DFT results

| Formula | Symmetry | Case | Functional | Electron affinity [eV] |
|---|---|---|---|---|
| CdO | - | (101) film, about 10 Å thick, with Mg for the outermost Cd | r2SCAN | 4.2 |
| LiCN₄H₂O | - | B on the C site (B_C) in a sheet, 1 out of 4 | r2SCAN | 4.3 |
| BaZnTiSe₄ | P4/nbm, No. 125 | (100) face, film thickness 4.1 Å | HSE06 | 3.2 |
| GeTe₂ | - | slab cut parallel to the (001) plane, ≈12 Å thick, Te → S substitution at the outermost Te sites | HSE06 | 4.7 |